formula & symmetry & system & method & calculated E$_{gap}$ [eV] \\
\hline
GeSiTe3 & P-31m & no spin & r²SCAN+rVV10 & 0.00 \\